crystal  symmetry  system  theory  substitution energy [eV]
monoclinic ordered In0.5Al0.5P  Pm  selenium at the phosphorus position (site 1 of 6), 1 in 12  r2SCAN+D3(BJ)+SOC  0.59